The etch step (*O)3Si(NH2) + HF(g) + HF(g) → (*O)2SiF(NH2) + *OH + HF(g) (HF breaking the Si-O back bond, with a second HF as the proton's relay) on α-cristobalite SiO2(101) at 4.9 NH2/nm² (simulation box with 1.63 nm² in-plane area) was studied in transition-state theory on RPBE//r2SCAN+rVV10 (remark: r2SCAN+rVV10 missed its lab check on barriers; a higher saddle may lie on the way; the products lie above the transition state; the surface is metastable, as it has a lower form; this method's largest rise lies between other states), where its common logarithm of the rate coefficient in s⁻¹ for crossing the barrier from the adsorbed state at 25 °C equals -16.2, its common logarithm of the rate coefficient in s⁻¹ for crossing the barrier from the adsorbed state at 250 °C equals -4.0 and its common logarithm of the rate coefficient in s⁻¹ for crossing the barrier from the adsorbed state at 600 °C equals 2.4.